{"formula": "1T-tin disulfide", "xc": "r2SCAN+D3(BJ)", "lattice constant a [Å]": 3.658, "lattice constant c [Å]": 5.939, "observed": "a = 3.651, c = 5.904 Å (single crystal, vapor transport, 750-700 C, X-ray diffraction)"}
{"formula": "B₄HfTa", "sg": "P6/mmm", "xc": "r2SCAN+rVV10", "remark": "doubtful", "density of states within about 0.4 eV of the Fermi level [states/eV per atom]": 0.226}
{"formula": "Al₂InNi₃", "sg": "P4/mmm", "case": "(110) surface, thickness t = 6.2 Å", "xc": "r²SCAN", "remark": "doubtful", "density of states within about 0.2 eV of the Fermi level [states/eV per atom]": 0.549}
{"formula": "RhTi₂", "sg": "Cmcm", "xc": "PBEsol", "density of states within about 0.4 eV of the Fermi level [states/eV per atom]": 0.929}